* aqueous [Cu(C2H4NO2)2]⁻ ion, distorted T-shaped, singlet, ligand bound by 2 amine N and 1 carboxyl O; ligand, in any protonation state: glycinate: ωB97M-V/SMD//B3LYP-D4 with no outer waters lowest Wiberg bond order from Cu to the ligand's amine N 0.24, highest Wiberg bond order from Cu to the ligand's amine N 0.25, Cu–O(carboxy) WBI 0.05